Calculated properties

r²SCAN gives Y4Ca2SO7 (R3m, no. 160) a conduction-band effective mass of 0.74 m_e. GGA-PBEsol predicts that AlIn2YN4 (Pmm2, no. 25) has a conduction-band effective mass of 0.18 m_e. r²SCAN gives TiIrP (F-43m) a conduction-band effective mass of 0.58 m_e. HSE predicts that BiLuO4 (P2/c, no. 13) (remark: doubtful) has a conduction-band effective mass of 0.34 m_e. mBEEF gives YClI2 (C2/m, no. 12) a conduction-band effective mass of 1.78 m_e. HSE predicts that Ga2BAlN3As (Pm, no. 6) has a conduction-band effective mass of 0.24 m_e. GGA-PBEsol predicts that ordered Zn0.5Cd0.5SnP1.5As0.5 (P1, no. 1) has a conduction-band effective mass of 0.03 m_e. PBEsol+U gives ordered CdGe0.5Si0.5N2 (I-4, no. 82) a conduction-band effective mass of 0.21 m_e.